Calculated properties

With HSE06 hybrid DFT, we obtain for interstitial Cr in wurtzite AlN [P63mc] (charge +3, 3 unpaired electrons) a distance from Cr to N (the nearest N) of 1.93 Å, a stretching force constant between Cr and N (the nearest N) of 10.8 eV/Å², a distance from Cr to N (the 2nd to 3rd nearest N) of 2.07 Å, a stretching force constant between Cr and N (the 2nd to 3rd nearest N) of 4.1 eV/Å², a distance from Cr to N (the 4th to 5th nearest N) of 2.15 Å and a stretching force constant between Cr and N (the 4th to 5th nearest N) of 1.7 eV/Å².